LDA predicts that Ni2Si3 (P63/mmc) has a shear modulus of elasticity of 73 GPa and a Young's modulus of 193 GPa.